Computed values

Crystal	Space group	System	Functional	Remark	Result	measured
TaNbPt2Zn8	C2/m	-	rev-vdW-DF2	-	density of states within about 0.4 eV of the Fermi level 0.561 states/eV per atom	-
ordered Mg0.5Cd0.25Zn0.25O	P-4m2	+1% [001] uniaxial strain, lateral dimensions fixed	DFT (PBEsol)	-	energy relative to the unstrained cell 0.432 meV/atom; uniaxial stress, positive in tension 1.377 GPa	-
WMnAl	I4mm	-	HSE06 hybrid DFT	-	elastic constant C13 158.2 GPa; elastic constant C33 328.2 GPa; elastic constant C44 119.5 GPa; Poisson's ratio (Hill average) 0.262; longitudinal speed of sound in a polycrystal 5.992 km/s; transverse speed of sound in a polycrystal 3.401 km/s	-
AlSeCl	P3m1	-	AFQMC	-	cohesive energy 3.927 eV/atom	-
NaCaLaCl6	P3	-	vdW-DF	-	formation energy -2.79 eV/atom	-
ordered Cd0.75Hg0.25S0.5Se0.5	R3m	-	DFT (PBEsol)	-	formation energy -0.49 eV/atom	-
ordered In0.8Al0.2N	I-4m2	-	evGW@r2SCAN	-	computed band gap 0.71 eV	-
ordered In0.5Ga0.5P0.5As0.5	P3m1	-	MACE-MPA-0 (machine-learned potential)	-	formation energy -0.28 eV/atom	-
Zr3NbPd2	P4/mmm	-	DFT (PBEsol)	-	density of states within about 0.2 eV of the Fermi level 1.102 states/eV per atom; shear modulus (Hill average) 31.55 GPa; Young's modulus (Hill average) 88.16 GPa; elastic constant C11 170.9 GPa; elastic constant C12 138.8 GPa; elastic constant C13 126.0 GPa	-
Hf2MoCN2	Imm2	-	DFT (PBEsol)	-	bulk modulus 276 GPa	-
Pt4Pd3Au5	Cm	-	r2SCAN meta-GGA	doubtful	energy of mixing from PtPd2 and PtAu2 in the P-3m1 structure -32.52 meV/atom	-
TiGe	P63/mmc	-	TM	-	density of states within about 0.2 eV of the Fermi level 0.502 states/eV per atom; mean Fermi velocity 3.347 10⁵ m/s	-
CsKH2Br4	I422	on the lattice of CsKH2Cl4	SevenNet-0+D3(BJ) (machine-learned potential)	-	lowest optical phonon at the zone centre (negative if imaginary) -389.8 cm⁻¹	-
SrAg2GaZn	Imm2	-	DFT (PBEsol)	-	volume 21.3 Å³/atom	-
Ta2ZrN3	Ima2	-	HSE06 hybrid DFT	-	density of states within about 0.4 eV of the Fermi level 0.181 states/eV per atom	-
Ti	P6/mmm	-2.4% uniaxial strain along [1-100]	rSCAN	-	computed band gap 0.00 eV	unstrained Ti (hexagonal): band gap 0 eV (a metal, no gap)
K2Li2SnTe4	C222	-	DFT (PBEsol)	-	volume 33.5 Å³/atom	-
CuBO2	I-42d	-	optB88-vdW	-	volume 8.2 Å³/atom	-
Y3Zn2Ga	P4/mmm	-	DFT (PBEsol)	without LO-TO splitting	highest zone-center phonon 159 cm-1	-
MgZn2Se3	I-4m2	-	optPBE-vdW	-	lowest optical phonon at the zone centre (negative if imaginary) 69.18 cm⁻¹	-
CaMgAsBr	P4/nmm	-	r2SCAN meta-GGA	-	electron effective mass 0.40 m_e	-
Fr2NaBiH2F4	I4/mmm	-	DFT (PBEsol)	-	static dielectric constant 12.1	-
Mg2Pd2Sn	Immm	-	DFT-LDA	-	computed band gap 0.00 eV	-
TiMoGe2Si2	C2	-	HSE06 hybrid DFT	-	computed band gap 0.00 eV	-